We ran harmonic transition-state theory on r²SCAN+rVV10//rev-vdW-DF2 on the reaction SiH2I2* → SiHI2* + H* on Si-terminated MnP-type RhSi(011) (axes b < a < c) precovered with 4.4 PF3 per nm² (1.58 nm² cell) (remark: the same calculation in rev-vdW-DF2 missed its lab check on clean surfaces' barriers) and found that its base-10 logarithm of the forward reaction rate constant in s⁻¹ at 200 °C is 5.6, its base-10 logarithm of the forward reaction rate constant in s⁻¹ at 300 °C is 6.7, its base-10 logarithm of the forward reaction rate constant in s⁻¹ at 400 °C is 7.4, its log10 of the reverse rate constant in s⁻¹ at 300 °C, per site at unit coverages is 3.8 and its log10 γ (reaction probability per gas-phase collision with the surface, no blocking by the layer, 300 °C) is -7.0.